DFT results

Calculations on the reaction O-H* + MoF6 → O-MoF5* + HF on Si0.5Ge0.5(100), with OH on each dimer's Si and H on its Ge, on alternate sides of the row (1.22 nm² cell, gas at 10 Pa) with transition-state theory on optB88-vdW//r²SCAN+rVV10 (remark: not checked against measurements; one random arrangement of the alloy) yield an Ea for desorption of the gaseous product (Arrhenius, 250 °C) of 0.31 eV and a 250 °C desorption rate constant of the gaseous product, as log10(k/s⁻¹) of 12.4.

With transition-state theory on ωB97M-V//r²SCAN+rVV10, we obtain for the reaction O-H* + Mo(NMe2)4 → O-Mo(NMe2)3* + HNMe2 (Mo(NMe2)4 = tetrakis(dimethylamido)molybdenum) on amorphous HfO₂ surface with an OH density of 6.7 nm⁻² (lateral cell area 1.19 nm², under 10 Pa of gas) (remark: not checked against measurements; one patch of a glass that a learned potential made; the path was followed in a higher electronic state) an Ea for desorption of the gaseous product (Arrhenius, 250 °C) of 0.81 eV and a 250 °C desorption rate constant of the gaseous product, as log10(k/s⁻¹) of 10.3.

With transition-state theory on optB88-vdW//r²SCAN+rVV10, we obtain for the reaction C6H6N* + H2 → aniline + H* at a full inhibitor layer of aniline (bound by aniline → C6H6N* + H*; 1.4 per nm²) on dried amorphous SiO2, with strained, exposed Si and 1.4 free OH per nm² (1.45 nm² cell, gas at 10 Pa) (remark: r2SCAN+rVV10 missed its lab check on layers' densities and losses; one patch of a glass that a learned potential made; the slab has a lower form) an Ea for desorption of the gaseous product (Arrhenius, 250 °C) of 0.56 eV and a 250 °C desorption rate constant of the gaseous product, as log10(k/s⁻¹) of 10.6.

With transition-state theory on rev-vdW-DF2//r²SCAN+rVV10, we obtain for the reaction O-H* + MoCl5 → O-MoCl4* + HCl on hydroxylated rutile SnO₂(110), with 4.7 terminal OH and 4.7 bridging OH per nm² (lateral cell area 1.29 nm², under 10 Pa of gas) (remark: not checked against measurements; other bonds change too; sensitive to the slab's thickness) an Ea for desorption of the gaseous product (Arrhenius, 250 °C) of 0.21 eV and a 250 °C desorption rate constant of the gaseous product, as log10(k/s⁻¹) of 12.5.

Calculations on the reaction O-H* + MoO2(acac)2 → O-MoO2(acac)* + Hacac (MoO2(acac)2 = bis(acetylacetonato)dioxomolybdenum) on hydroxylated ZrO₂(-111) in the monoclinic phase, with 4.5 bridging OH/nm² (lateral cell area 1.33 nm², under 10 Pa of gas) with transition-state theory on r²SCAN+rVV10 (remark: not checked against measurements; with estimated vibrations) yield an Ea for desorption of the gaseous product (Arrhenius, 250 °C) of 0.85 eV, a log10 A (s⁻¹) for desorption of the gaseous product at 250 °C of 17.1 and a 250 °C desorption rate constant of the gaseous product, as log10(k/s⁻¹) of 8.9.

Calculations on the reaction MoOCl3* + H2 → MoHOCl2* + HCl on amorphous TiO₂ with an OH density of 4.1 per nm², holding the product of O-H* + MoOCl₄ → O-MoOCl₃* + HCl (lateral cell area 1.46 nm², under 10 Pa of gas) with transition-state theory on r²SCAN+rVV10 (remark: not checked against measurements; one patch of a glass that a learned potential made; with estimated vibrations) yield an Ea for desorption of the gaseous product (Arrhenius, 250 °C) of 0.31 eV, a log10 A (s⁻¹) for desorption of the gaseous product at 250 °C of 14.1 and a 250 °C desorption rate constant of the gaseous product, as log10(k/s⁻¹) of 11.2.

Calculations on the reaction Ru(cymene)(chd·H)* + H2 → Ru(chd·H)(H2)* + cymene (with the co-reactant's H-H bond parted) on AlN(0001), with NH2 on three in four of the top Al atoms and NH3 on the rest, carrying the product of N-H* + Ru(cymene)(chd) → N-Ru(cymene)(chd·H)* (lateral cell area 1.00 nm², under 10 Pa of gas) with transition-state theory on r²SCAN+rVV10 (remark: not checked against measurements; the polar slab has an unscreened field; the precursor's own reaction is doubtful; the reference surface relaxed to a lower form) yield an Ea for desorption of the gaseous product (Arrhenius, 250 °C) of 0.58 eV, a log10 A (s⁻¹) for desorption of the gaseous product at 250 °C of 17.4 and a 250 °C desorption rate constant of the gaseous product, as log10(k/s⁻¹) of 11.8.

With transition-state theory on HSE06-D3(BJ)//r²SCAN+rVV10, we obtain for the reaction O-H* + MoF6 → O-MoF5* + HF (with that O pulled off the surface in the product's settled form) on wurtzite-phase ZnO(0001) hydroxylated to a coverage of 5.6 bridge-bonded OH per nm² (lateral cell area 1.08 nm², under 10 Pa of gas) (remark: not checked against measurements; the polar slab has an unscreened field) an Ea for desorption of the gaseous product (Arrhenius, 250 °C) of 0.45 eV and a 250 °C desorption rate constant of the gaseous product, as log10(k/s⁻¹) of 11.0.

Calculations on the reaction [C4H9S]* + MoCl5 → Cl* + [C4H9S]MoCl4 at a full inhibitor layer of butanethiol (bound by BuSH → C4H9S* + ½ H2; 5.9 per nm²) on pristine Cu(100) (lateral cell area 1.01 nm², under 10 Pa of gas) with transition-state theory on r²SCAN+rVV10 (remark: not checked against measurements; each molecule is taken to wait as the bound ion; includes a rearrangement of the surface; other bonds change too; with estimated vibrations) yield an Ea for desorption of the gaseous product (Arrhenius, 400 °C) of 1.01 eV, a log10 A (s⁻¹) for desorption of the gaseous product at 400 °C of 19.4 and a 400 °C desorption rate constant of the gaseous product, as log10(k/s⁻¹) of 11.9.

Calculations on the reaction Mo(cht)(CO)3 → Mo(cht)(CO)2* + CO* (and then CO leaves to the gas; Mo(cht)(CO)3 = tricarbonyl(cycloheptatriene)molybdenum) at a full inhibitor layer of bis(dimethylamino)dimethylsilane (bound by SiMe2(NMe2)2 → SiC4H12N* + C2H6N*; 1.1 per nm²), less one molecule per cell, on clean TiN(100) surface (lateral cell area 1.78 nm², under 10 Pa of gas) with transition-state theory on optB88-vdW//r²SCAN+rVV10 (remark: not checked against measurements; with estimated vibrations) yield an Ea for desorption of the gaseous product (Arrhenius, 250 °C) of 0.95 eV and a 250 °C desorption rate constant of the gaseous product, as log10(k/s⁻¹) of 6.6.

With transition-state theory on rev-vdW-DF2//r²SCAN+rVV10, we obtain for the reaction F* + Hf(MeCp)2Me(OMe) → OMe* + Hf(MeCp)2MeF (Hf(MeCp)2Me(OMe) = methoxo(methyl)bis(methylcyclopentadienyl)hafnium) on amorphous Al₂O₃ slab terminated by 7.2 F per nm² (lateral cell area 2.22 nm², under 10 Pa of gas) (remark: not checked against measurements; one patch of a glass that a learned potential made; the slab has a lower form) an Ea for desorption of the gaseous product (Arrhenius, 250 °C) of 0.97 eV and a 250 °C desorption rate constant of the gaseous product, as log10(k/s⁻¹) of 9.9.

Calculations on the reaction O-H* + RuCp2 → O-Ru(C5H5)* + CpH (RuCp2 = bis(cyclopentadienyl)ruthenium) on amorphous-like RuO₂ layer on Ru(0001) with 3.8 surface OH per nm² (modelling Ru's native oxide) (lateral cell area 1.57 nm², under 10 Pa of gas) with transition-state theory on rev-vdW-DF2//r²SCAN+rVV10 (remark: not checked against measurements; its electronic state is in doubt; one patch of a glass that a learned potential made) yield an Ea for desorption of the gaseous product (Arrhenius, 250 °C) of 1.16 eV and a 250 °C desorption rate constant of the gaseous product, as log10(k/s⁻¹) of 7.5.